With r2SCAN, we obtain for a 2D form of GeSeTe [P2$_{1}$/m] (1 ML) an electron affinity (EA) of 4.4 eV. With HSE06, we obtain for the (001) surface plane of Au$_{2}$TlRbI$_{4}$ [I222] (8.7 Å thick layer) an electron affinity (EA) of 2.8 eV. Calculations on the (010) surface plane of LiCs$_{2}$Sb [Cmcm] (21.8 Å thick layer) with PBEsol yield an electron affinity (EA) of 2.3 eV. Calculations on the (100) surface of CdZn4S4Se [I-4m2] (3.9 Å film) with r2SCAN yield an electron affinity (EA) of 3.3 eV. Calculations on the (010) surface plane of ZrSSe [Pnma] (5.8 Å thick layer) with PBEsol yield an electron affinity (EA) of 4.3 eV. With r2SCAN, we obtain for a (110) film of SrCaSn (about 11 Å thick, with Mg for the outermost Ca) an electron affinity (EA) of 2.9 eV. With PBEsol, we obtain for the (110) surface plane of B$_{2}$NP [Pmc2$_{1}$] (10.0 Å thick layer) an electron affinity (EA) of 4.3 eV. Calculations on the (100) surface of Sr2CuGe2O7 [P-421m] (4.1 Å film) with SOGGA yield an electron affinity (EA) of 4.0 eV. Calculations on the (11$\bar{2}$0) surface plane of lithium niobate-type magnesium titanate (5.1 Å thick layer) with r²SCAN+D3(BJ) yield an electron affinity (EA) of 3.2 eV. With r2SCAN, we obtain for the (0001) surface plane of ErH3O3 [P63/m] (3.5 Å thick layer) (remark: not the ground state) an electron affinity (EA) of 1.9 eV. With LDA, we obtain for the (001) surface plane of Ag$_{2}$BaGeS$_{4}$ [I222] (8.0 Å thick layer) an electron affinity (EA) of 4.0 eV. Calculations on a 2D form of hafnium disulfide [R$\bar{3}$m] (3-layer stack) with r²SCAN+rVV10 yield an electron affinity (EA) of 5.2 eV. Calculations on a 2D form of ordered GaTe$_{0.5}$S$_{0.5}$ with LDA yield an electron affinity (EA) of 4.3 eV. With r2SCAN, we obtain for the (11$\bar{2}$0) surface plane of SnPbMgSe$_{3}$ [P3m1] (4.1 Å thick layer) an electron affinity (EA) of 3.0 eV. Calculations on the (11$\bar{2}$0) surface plane of Ga$_{2}$BP$_{3}$ [P3m1] (3.6 Å thick layer) with r²SCAN+D3(BJ)-ATM yield an electron affinity (EA) of 3.8 eV. With LDA, we obtain for the (010) surface plane of wolframite-type scandium niobate [P2/c] (11.3 Å thick layer) an electron affinity (EA) of 3.6 eV. Calculations on the (010) surface plane of BaAs$_{3}$ [P2$_{1}$/c] (7.8 Å thick layer) with HSEsol yield an electron affinity (EA) of 3.9 eV. With PBEsol, we obtain for the (010) surface plane of CdTlRbSe$_{2}$ [C2/m] (4.4 Å thick layer) an electron affinity (EA) of 2.0 eV. With r²SCAN+rVV10, we obtain for the (10-10) surface of Rb2LiCrI6 [P-3m1] (6.8 Å film) an electron affinity (EA) of 4.1 eV. With r2SCAN, we obtain for the (10$\bar{1}$0) surface plane of AlGa$_{5}$N$_{3}$As$_{3}$ [P31m] (5.3 Å thick layer) an electron affinity (EA) of 4.2 eV. With PBEsol+D3(BJ), we obtain for a gallium-for-indium substitution (Ga$_{In}$) (site 1 of 4) in a sheet of ordered InSe$_{0.75}$S$_{0.25}$ (doped with 6.25% gallium) an electron affinity (EA) of 4.5 eV. With PBEsol+D3(BJ), we obtain for a 2D form of AgBSe$_{2}$ [P$\bar{1}$] (2-layer stack) an electron affinity (EA) of 4.2 eV. With LDA, we obtain for a sheet of SrGe2As2 an electron affinity (EA) of 4.0 eV. Calculations on the (100) surface plane of MgCs$_{2}$Cl$_{4}$ [I4/mmm] (10.1 Å thick layer) with r2SCAN yield an electron affinity (EA) of 0.9 eV.